At the PBEsol level, a neutral O interstitial in Ti7CuAl6 [P2/m] (28-atom cell) shows a density of states within about 0.4 eV of the Fermi energy of 0.850 states/eV per atom.
According to r²SCAN+D3(BJ), a Ta-on-vanadium substitution (Ta_V) in 1T-vanadium(IV) sulfide (1 in 9) has a density of states within about 0.4 eV of the Fermi energy of 0.481 states/eV per atom, a spin polarization near the Fermi level of 77.06 %, a total magnetic moment per cell of 8.968 μB and a largest on-site spin moment of 1.198 μB.